Compound; Space group; Method; Remark; Result; measured
FeGaGe; No. 70; r2SCAN; -; "maximum local magnetic moment 2.09 μ_B; saturation magnetization 0.52 T; magnitude of the spin polarisation of the Fermi-level density of states 18 %; energy of the lowest non-ferromagnetic order relative to the ferromagnetic state 8 meV per magnetic atom"; -
GeVF5; No. 15; r²SCAN+U; the magnetic order is undecided; "maximum local magnetic moment 1.52 μ_B; saturation magnetization 0.24 T; energy of the lowest non-ferromagnetic order relative to the ferromagnetic state 0.0 meV per magnetic atom"; -
CaCu5-type GdCo5; -; r2SCAN; -; "maximum local magnetic moment 7.30 μ_B; saturation magnetization 0.10 T; magnitude of the spin polarisation of the Fermi-level density of states 80 %; energy of the lowest non-ferromagnetic order relative to the ferromagnetic state -63 meV per magnetic atom"; saturation magnetisation = 0.364 T (CaCu5 type)
BiTi2O2; No. 139; r2SCAN; -; "maximum local magnetic moment 0.63 μ_B; saturation magnetization 0.00 T; magnitude of the spin polarisation of the Fermi-level density of states 0.00 %; energy of the lowest non-ferromagnetic order relative to the ferromagnetic state -44 meV per magnetic atom"; -
CaYMg; No. 129; r2SCAN; -; "maximum local magnetic moment 0.23 μ_B; saturation magnetization 0.00 T; magnitude of the spin polarisation of the Fermi-level density of states 0.00 %; energy of the lowest non-ferromagnetic order relative to the ferromagnetic state -10 meV per magnetic atom"; -
Co4InO8; F-43m; r2SCAN; the magnetic order is undecided; "maximum local magnetic moment 0.26 μ_B; saturation magnetization 0.00 T; magnitude of the spin polarisation of the Fermi-level density of states 75 %; energy of the lowest non-ferromagnetic order relative to the ferromagnetic state -1 meV per magnetic atom"; -
CaVOS2; C2/m; r²SCAN+rVV10; -; "maximum local magnetic moment 1.15 μ_B; saturation magnetization 0.15 T; magnitude of the spin polarisation of the Fermi-level density of states 81 %; energy of the lowest non-ferromagnetic order relative to the ferromagnetic state 5 meV per magnetic atom"; -
Fe5Ir3; P4/mmm; r2SCAN; -; "maximum local magnetic moment 3.29 μ_B; saturation magnetization 2.04 T; magnitude of the spin polarisation of the Fermi-level density of states 33 %; energy of the lowest non-ferromagnetic order relative to the ferromagnetic state 31 meV per magnetic atom"; -
C40 VSi2; No. 181; r²SCAN+rVV10; the magnetic order is undecided; "maximum local magnetic moment 0.17 μ_B; saturation magnetization 0.06 T; magnitude of the spin polarisation of the Fermi-level density of states 16 %; energy of the lowest non-ferromagnetic order relative to the ferromagnetic state 1 meV per magnetic atom"; -
Ni3Se8; No. 148; r2SCAN; the magnetic order is undecided; "maximum local magnetic moment 1.01 μ_B; saturation magnetization 0.05 T; magnitude of the spin polarisation of the Fermi-level density of states 40 %; energy of the lowest non-ferromagnetic order relative to the ferromagnetic state -45 meV per magnetic atom"; -
TiW; Fd-3m; r2SCAN; -; "maximum local magnetic moment 0.66 μ_B; saturation magnetization 0.30 T; magnitude of the spin polarisation of the Fermi-level density of states 23 %; energy of the lowest non-ferromagnetic order relative to the ferromagnetic state 7 meV per magnetic atom"; -
Cr5Si; Cmmm; r2SCAN; -; "maximum local magnetic moment 2.23 μ_B; saturation magnetization 0.00 T; magnitude of the spin polarisation of the Fermi-level density of states 0.00 %; energy of the lowest non-ferromagnetic order relative to the ferromagnetic state -115 meV per magnetic atom"; -
double perovskite Ca2FeWO6; -; r²SCAN+U; -; "maximum local magnetic moment 3.44 μ_B; saturation magnetization 0.00 T; energy of the lowest non-ferromagnetic order relative to the ferromagnetic state -7 meV per magnetic atom"; -
MgTa4VO12; No. 1; r²SCAN+U; -; "maximum local magnetic moment 2.11 μ_B; saturation magnetization 0.00 T; energy of the lowest non-ferromagnetic order relative to the ferromagnetic state -4 meV per magnetic atom"; -
Sr2CoSbO6; No. 12; r²SCAN+U+rVV10; -; "maximum local magnetic moment 2.99 μ_B; saturation magnetization 0.00 T; energy of the lowest non-ferromagnetic order relative to the ferromagnetic state -57 meV per magnetic atom"; -
MnAl2O4 spinel; -; r²SCAN+U; -; "maximum local magnetic moment 4.01 μ_B; saturation magnetization 0.00 T; energy of the lowest non-ferromagnetic order relative to the ferromagnetic state -28 meV per magnetic atom"; ordered moment = 3.91 μB (cubic, for Mn, 4.2 K)